Calculated properties

[LDA] Os3As2 (P-3m1): DOS near EF (about ±0.4 eV) = 0.694 states/eV per atom
[GGA-PBEsol] TaTiMoAl₈Ni (P3m1, No. 156): average volume per atom = 14.9 A^3/atom